Calculated properties

- C2NbSi (P3m1): PET-OMAD-S (machine-learned potential) volume 12.2 Å³/atom
- FeNi2 (I4/mmm): PBEsol volume 10.6 Å³/atom
- Zr2CSi (Pmmn): r2SCAN density of states within about 0.2 eV of the Fermi level 0.226 states/eV per atom
- SbI3 (antimony triiodide), sheet: PBEsol ionization energy 6.10 eV
- AlAsIn2Sb2 (P3m1), biaxially strained by +2.4% in the (0001) plane: PET-MAD-S 1.6 (machine-learned potential) (remark: without LO-TO splitting) highest zone-center phonon frequency 343 cm-1
- MoNiSi (F-43m): PBE volume 14.7 Å³/atom
- perovskite magnesium metagermanate (Pnma): rigid-ion Morse (force field) lowest optical phonon at the zone centre (negative if imaginary) 129.8 cm⁻¹
- Ru2TaTi (P4/mmm): revPBE density of states within about 0.2 eV of the Fermi level 0.766 states/eV per atom, mean Fermi velocity 3.476 10⁵ m/s
- Al5InN6 (P3m1): HSE06@PBE calculated band gap 2.63 eV
- tetragonal STO (I4/mcm), biaxially strained by -1% in the (001) plane: AM05+U energy relative to the unstrained cell 2.656 meV/atom, mean in-plane stress, positive in tension -3.302 GPa
- MgZnI4 (P2/m): PBE+D3(BJ) mean distance from the I site to its 3 nearest neighbours 2.876 Å
- Ge2CO6 (C222), on the lattice of Si2CO6: mBJ mean electron effective mass 0.60 m_e